Calculated properties

crystal	space group	system	method	result
Ag₄TeSe₅	P1	-	r2SCAN+rVV10	energy of formation 0.0 eV per atom
KZn(HPO₄)(H₂PO₄)·H₂O	P1̄	-	DFT-HSE06	computed band gap 6.6 eV
La₂Pd₃Sn₅	Ibam	(1 0 1) face	RPBE	adsorption energy of H by RPBE 0.17 eV
La₁₂Ni₆Zn	Im3̄	H at an interstitial site	DFT-r2SCAN	binding energy of one added H atom 0.88 eV; volume that one added H atom takes up 2.7 Å³; change of the cell's net moment with one H atom added 0.00 μB